Simulation summary

zinc-blende InAs (space group F-43m), +0.75% biaxial strain in the (110) plane by PBE → strain energy per atom 0.734 meV atom⁻¹, average in-plane normal stress (+ tensile, − compressive) 0.706 GPa
Be12Ti (space group I4/mmm), +0.75% biaxial strain in the (100) plane by PBE (remark: doubtful) → strain energy per atom 0.956 meV atom⁻¹
Ga3AlP3As (space group R3m), +2% biaxial strain in the (0001) plane by PET-OMAD-S+D3(BJ) (machine-learned potential) → strain energy per atom 8.338 meV atom⁻¹, average in-plane normal stress (+ tensile, − compressive) 3.244 GPa
BiSb<sub>3</sub>SeTe<sub>5</sub> (space group Cm, monoclinic), +1.2% biaxial strain in the (100) plane by MACE-MPA-0+D3(BJ) (machine-learned potential) → strain energy per atom 1.513 meV atom⁻¹, average in-plane normal stress (+ tensile, − compressive) 0.636 GPa
AlAg (space group C2/m, monoclinic), +0.5% biaxial strain in the (100) plane by PET-MAD-S 1.6 (machine-learned potential) → strain energy per atom 0.280 meV atom⁻¹, average in-plane normal stress (+ tensile, − compressive) 0.543 GPa
MoSeTe (space group R3m), -1.2% biaxial strain in the (0001) plane by LDA → strain energy per atom 3.836 meV atom⁻¹, average in-plane normal stress (+ tensile, − compressive) -2.372 GPa
YScInN<sub>3</sub> (space group P3m1, trigonal), -2.4% biaxial strain in the (11-20) plane, other dimensions held by PBEsol → strain energy per atom 22.76 meV atom⁻¹, average in-plane normal stress (+ tensile, − compressive) -12.17 GPa
Hf<sub>2</sub>NbN<sub>3</sub> (space group P-3m1, trigonal), +4.5% uniaxial strain along [0001], other dimensions held by PET-OMAD-S (machine-learned potential) → strain energy per atom 27.17 meV atom⁻¹, axial stress under uniaxial loading (tensile positive) 16.21 GPa
ordered Hf<sub>0.25</sub>Ti<sub>0.75</sub>O<sub>2</sub> (space group Cm, monoclinic), -1% biaxial strain in the (100) plane by MACE-MPA-0+D3(BJ) (machine-learned potential) → strain energy per atom 1.919 meV atom⁻¹, average in-plane normal stress (+ tensile, − compressive) -2.433 GPa
PdAuPb<sub>4</sub> (space group I422, tetragonal), +2.4% biaxial strain in the (001) plane by r2SCAN (remark: doubtful) → strain energy per atom 6.621 meV atom⁻¹
Al2SeS (space group P-6m2), -3.6% biaxial strain in the (0001) plane by LDA → strain energy per atom 25.49 meV atom⁻¹, average in-plane normal stress (+ tensile, − compressive) -5.362 GPa
ordered W<sub>0.75</sub>Mo<sub>0.25</sub>O<sub>3</sub> (space group P4/mmm, tetragonal), +2.4% biaxial strain in the (110) plane by SevenNet-0 (machine-learned potential) → strain energy per atom 19.30 meV atom⁻¹, average in-plane normal stress (+ tensile, − compressive) 8.709 GPa
ordered MgSn<sub>0.5</sub>Si<sub>0.5</sub>As<sub>2</sub> (space group I-4, tetragonal), -3% biaxial strain in the (110) plane by PBE (remark: doubtful: it includes the strain energy of another functional's geometry) → strain energy per atom 28.16 meV atom⁻¹
palladium diselenide (PdSe<sub>2</sub>) (space group Pa-3, cubic), -0.8% biaxial strain in the (111) plane by PET-MAD-S 1.6 (machine-learned potential) → strain energy per atom 0.834 meV atom⁻¹, average in-plane normal stress (+ tensile, − compressive) -0.822 GPa
Pt<sub>2</sub>PdNiGe<sub>4</sub> (space group Pm, monoclinic), -4.5% uniaxial strain along [001], other dimensions held by PET-OMat-S (machine-learned potential) → strain energy per atom 18.95 meV atom⁻¹, axial stress under uniaxial loading (tensile positive) -8.796 GPa
B1 magnesium selenide, +1.5% uniaxial strain along [110] by PET-OMat-S+D3(BJ) (machine-learned potential) → strain energy per atom 1.459 meV atom⁻¹, axial stress under uniaxial loading (tensile positive) 1.580 GPa
WMo2CrN4 (space group P3m1), -0.5% biaxial strain in the (0001) plane by MACE-MPA-0 (machine-learned potential) → strain energy per atom 1.129 meV atom⁻¹, average in-plane normal stress (+ tensile, − compressive) -3.782 GPa
ordered Sn<sub>0.125</sub>Si<sub>0.875</sub> (space group R3, rhombohedral), -4.5% biaxial strain in the (11-20) plane by GFN1-xTB (tight binding) → strain energy per atom 43.83 meV atom⁻¹, average in-plane normal stress (+ tensile, − compressive) -7.422 GPa
K<sub>3</sub>ZnH<sub>5</sub> (space group I4/mcm, tetragonal), +1.5% biaxial strain in the (100) plane by PET-OMat-S (machine-learned potential) → strain energy per atom 0.827 meV atom⁻¹, average in-plane normal stress (+ tensile, − compressive) 0.487 GPa
C, sheet, -1% uniaxial strain in its plane, at right angles to a shortest lattice vector by PET-OMAD-S (machine-learned potential) → strain energy per atom 2.753 meV atom⁻¹, uniaxial membrane stress (negative in compression) -3.380 N/m
strontium titanium trioxide (SrTiO<sub>3</sub>) (space group Amm2, orthorhombic), -1% biaxial strain in the (010) plane by PBEsol (remark: doubtful) → strain energy per atom 2.911 meV atom⁻¹, average in-plane normal stress (+ tensile, − compressive) -4.050 GPa
ordered As<sub>2</sub>Se<sub>1.5</sub>S<sub>1.5</sub>, free-standing 2D crystal, +1% uniaxial strain along a shortest lattice vector by MACE-MPA-0 (machine-learned potential) → strain energy per atom 0.101 meV atom⁻¹, uniaxial membrane stress (negative in compression) 0.065 N/m
Fe<sub>2</sub>CoNi (space group P4mm, tetragonal), +1.5% uniaxial strain along [110] by MEAM (force field) → strain energy per atom 1.091 meV atom⁻¹, axial stress under uniaxial loading (tensile positive) 2.100 GPa
ordered InP<sub>0.2</sub>As<sub>0.4</sub>Sb<sub>0.4</sub> (space group Cm, monoclinic), -3.6% biaxial strain in the (010) plane by PBEsol (remark: doubtful) → strain energy per atom 24.06 meV atom⁻¹